{"compound": "Ge5Si", "space_group": "P2_1, No. 4", "system": "neutral Ge vacancy (V_{Ge}) (site 2 of 5), 24 atoms/cell", "method": "PBEsol", "calculated gap between filled and empty levels [eV]": 0.000}